DFT results

WTeMo2O12 (No. 75), under biaxial strain of -2.25% in the (100) plane, other dimensions fixed / r²SCAN (remark: doubtful) / harmonic average of the effective mass of holes over crystal directions 1.776 m_e
BiPb2TaO6 (No. 225) / GGA-PBEsol / theoretical Eg (direct) 0.801 eV